Computed values

B3LYP-D4/C-PCM with 12 explicit outer waters run on monoanion [Zn(C2H4NO2)3]⁻ in water solution, octahedral, singlet, ligand bound by 3 amine N and 3 carboxyl O; ligand, in any protonation state: glycinate finished: average bond distance between Zn and the amine N of the ligand = 2.148 Å, average distance from zinc to the coordinated carboxyl oxygen = 2.166 Å, number of H-bonds donated to outer-shell waters = 4, number of hydrogen bonds accepted from outer-sphere water molecules = 8